Simulation summary

* Sc2Ni12Si7 (scandium nickel silicide) (P-3, No. 147): r2SCAN meta-GGA bulk resistivity times mean free path along the axis where the product is largest 32.9 ×10⁻¹⁶ Ω m²
* Pd6Au5S (palladium gold sulfide) (Immm, No. 71): r2SCAN meta-GGA bulk resistivity times mean free path along the axis where the product is largest 26.3 ×10⁻¹⁶ Ω m²